Simulation summary

| compound | symmetry | functional | minimum eigenvalue of the electron-phonon resistivity tensor ρ_e-ph at room temperature [μΩ cm] |
|---|---|---|---|
| intermetallic BaIn2 | #74 | r2SCAN | 29.97 |